DFT results

GGA-PBEsol run on K3TlF4 (potassium thallium fluoride) (space group No. 221) finished: electron effective mass = 0.68 electron masses
r2SCAN+D3(BJ) run on AsSeBr (space group No. 156) finished: electron effective mass = 0.44 electron masses
SG4 run on BiSeO (space group No. 139) finished: electron effective mass = 0.25 electron masses
GGA-PBEsol run on K2MoOBr5 (space group No. 107) (remark: doubtful) finished: electron effective mass = 1.24 electron masses
r2SCAN meta-GGA run on ordered YSc0.5In0.5N2 (space group No. 99) finished: electron effective mass = 0.29 electron masses
optB88-vdW run on Ga2AlN2P (space group No. 44) (remark: doubtful: the gap is so narrow that the bands may be inverted) finished: electron effective mass = 0.17 electron masses
EV93 run on MgAsPN4 (space group No. 9) finished: electron effective mass = 0.49 electron masses
r2SCAN meta-GGA run on BSi2As (space group I-42d) (remark: doubtful: the gap is so narrow that the bands may be inverted) finished: electron effective mass = 0.29 electron masses
GGA-PBEsol run on Au2CuVTe4 (gold copper vanadium telluride) (space group No. 111) (remark: doubtful: the gap is so narrow that the bands may be inverted) finished: electron effective mass = 1.33 electron masses
r2SCAN+D3(BJ) run on InScGaY2N5 (space group No. 8) finished: electron effective mass = 0.34 electron masses
r2SCAN meta-GGA run on ordered Mg0.25Cd0.5Zn0.25Te (space group No. 25) finished: electron effective mass = 0.13 electron masses
PBEsol+SOC run on NaBaAgSnSe4 (space group I-4) finished: electron effective mass = 0.20 electron masses
rev-vdW-DF2 run on beta-strontium cyanamide finished: electron effective mass = 0.59 electron masses
MVS run on Cd2HgS2Te (space group No. 44) finished: electron effective mass = 0.15 electron masses
GGA-PBEsol run on K3Rh3TeSe5 (space group No. 8) (remark: doubtful) finished: electron effective mass = 0.27 electron masses
GGA-PBEsol run on ordered Hg0.2Zn0.8S0.6Te0.4 (space group No. 44) (remark: doubtful: the gap is so narrow that the bands may be inverted) finished: electron effective mass = 0.08 electron masses